## HfB₂ (P6/mmm, no. 191), added Al atom, B-site kick-out, with the displaced B kept in the cell
r²SCAN results
local magnetic moment on Al: 0 μ_B
relaxation volume: 24.1 Å^3
minimum Al-B distance: 2.02 Å
minimum Al-Hf distance: 2.60 Å

## WSi₂ (I4/mmm, no. 139), added Al atom, Si-site kick-out, with the displaced Si kept in the cell
r²SCAN results
local magnetic moment on Al: 0 μ_B
relaxation volume: 20.8 Å^3
minimum Al-Si distance: 2.49 Å
minimum Al-W distance: 2.59 Å